{"formula": "brannerite-type ZnV2O6", "sg": "C2/m", "case": "chlorine incorporated on the oxygen sublattice, crystallographic site 4i, (x, y, z) = (0.35, 0, 0.89)", "xc": "HSE", "trap level Et − Ev (+/0) [eV]": 2.10, "donor ionization energy (+/0) [eV]": 1.72}
{"formula": "Ca2AgBiS4", "sg": "Fmm2", "case": "Bi vacancy", "xc": "r2SCAN with HSE06 band edges", "trap level Et − Ev (2−/3−) [eV]": 0.31, "trap depth Ec − Et (2−/3−) [eV]": 1.00}
{"formula": "LiNbO3-type ZnGeO3", "sg": "R3c", "case": "Sm on Zn's site", "xc": "HSE", "remark": "4f levels left out", "trap level Et − Ev (+/0) [eV]": 3.67, "donor ionization energy (+/0) [eV]": 0.01}
{"formula": "ZnSe2O5", "sg": "Pbcn", "case": "fluorine incorporated on the oxygen sublattice, 4c site (0, 0.43, 0.25)", "xc": "DD-RSH-CAM", "trap level Et − Ev (+/0) [eV]": 3.15, "donor ionization energy (+/0) [eV]": 2.46, "acceptor ionization energy (0/−) [eV]": 3.57, "trap depth Ec − Et (0/−) [eV]": 2.05}
{"formula": "BaZn2O3", "sg": "Immm", "case": "iron incorporated on the zinc sublattice", "xc": "r2SCAN with HSE06 band edges", "trap level Et − Ev (2+/+) [eV]": 0.87, "trap depth Ec − Et (2+/+) [eV]": 2.28, "trap level Et − Ev (+/0) [eV]": 2.52, "donor ionization energy (+/0) [eV]": 0.63}
{"formula": "CdTe", "case": "copper interstitial", "xc": "r2SCAN+rVV10 with HSE06 band edges", "trap level Et − Ev (+/0) [eV]": 1.56, "donor ionization energy (+/0) [eV]": 0.01}
{"formula": "zinc-blende InAs", "sg": "F-43m", "case": "interstitial Cl", "xc": "DD-RSH-CAM", "trap level Et − Ev (+/0) [eV]": 0.47, "donor ionization energy (+/0) [eV]": 0.00}
{"formula": "SiS2", "sg": "P21/c", "case": "arsenic incorporated on the silicon sublattice", "xc": "r2SCAN+rVV10 with HSE06 band edges", "trap level Et − Ev (+/0) [eV]": 1.68, "donor ionization energy (+/0) [eV]": 2.40, "acceptor ionization energy (0/−) [eV]": 2.13, "trap depth Ec − Et (0/−) [eV]": 1.96}
{"formula": "CuMgInTe3", "sg": "Cm", "case": "F on Te's site, site 2a at 0.84 0 0.6", "xc": "r2SCAN+rVV10 with HSE06 band edges", "trap level Et − Ev (+/0) [eV]": 0.57, "donor ionization energy (+/0) [eV]": 0.85, "acceptor ionization energy (0/−) [eV]": 0.72, "trap depth Ec − Et (0/−) [eV]": 0.70}
{"formula": "anatase TiO2", "sg": "I41/amd", "case": "interstitial Mn", "xc": "r2SCAN with HSE06 band edges", "remark": "further charges may be stable", "trap level Et − Ev (6+/5+) [eV]": 0.41, "trap depth Ec − Et (6+/5+) [eV]": 3.22, "trap level Et − Ev (5+/4+) [eV]": 1.03, "trap depth Ec − Et (5+/4+) [eV]": 2.60, "trap level Et − Ev (4+/3+) [eV]": 1.63, "trap depth Ec − Et (4+/3+) [eV]": 2.01}
{"formula": "KZn4P3", "sg": "R-3m", "case": "lithium incorporated on the zinc sublattice, 6c site (0, 0, 0.2)", "xc": "r2SCAN with HSE06 band edges", "acceptor ionization energy (0/−) [eV]": 0.01, "trap depth Ec − Et (0/−) [eV]": 1.19}
{"formula": "Cu2CdGeTeS3", "sg": "Cm", "case": "nitrogen incorporated on the sulfur sublattice, Wyckoff position 2a (0.88, 0, 0.73)", "xc": "r2SCAN with HSE06 band edges", "acceptor ionization energy (0/−) [eV]": 0.89, "trap depth Ec − Et (0/−) [eV]": 0.31}